Computed values

InGaZnO<sub>4</sub> in the amorphous state, H atom (neighbours Ga at 1.60 Å (which has 3 O), Zn at 1.85 Å (4 O), Zn at 2.20 Å (2 O); nearest O at 2.67 and 2.68 Å) at an O vacancy holding one H (charge -1; as H on metal; the missing O was bonded to 1 Ga and 2 Zn; nearest metals Zn at 1.9 Å, Ga at 2.0 Å, Zn at 2.1 Å, Ga at 2.6 Å and Zn at 2.9 Å) by HSE06 on r2SCAN geometries (remark: such values missed their lab check, which had only other elements; a learned potential made the glass; metals trap two of the electrons, and in HSE06 such forms are almost never as stable as charge +1; includes a lasting rearrangement of the glass) -> quadrupole coupling C_Q of ²H 0.075 MHz, field-gradient asymmetry η 0.31